First-principles data

Formula; System; Theory; Remark; Result
Hf₀.₅Zr₀.₅O₂:Dy (6.25 cat%) in the monoclinic P21/c phase with compensating V_O on 1.56% of sites; cell and ions relaxed to zero stress, single Hf₁₅Zr₁₅Dy₂O₆₃ SQS cell; r2SCAN+rVV10; -; "mean net Bader charge of Dy 2.20 e; mean net Bader charge of Hf 2.72 e; mean net Bader charge of Zr 2.68 e; mean net Bader charge of O -1.35 e"
polar orthorhombic (Pca21) ZrO2 with Dy on 6.25% of the cation sites and compensating vacancies on 1.56% of the O sites; stress-free, one quasi-random Zr30Dy2O63 cell; r2SCAN+rVV10; -; "mean net Bader charge of Dy 2.19 e; mean net Bader charge of Zr 2.69 e; mean net Bader charge of O -1.35 e"
tetragonal P42/nmc ZrO₂ with Dy substituting 18.8% of the cation sites and charge-compensating vacancies on 4.69% of the O sites; cell and ions relaxed to zero stress, single Zr₂₆Dy₆O₆₁ SQS cell; r2SCAN+rVV10; nearer to cubic than to tetragonal; "mean net Bader charge of Dy 2.21 e; mean net Bader charge of Zr 2.69 e; mean net Bader charge of O -1.36 e"